First-principles data

MgTeO4 (space group P2/c) by r²SCANh => net magnetization 0.00 μB/atom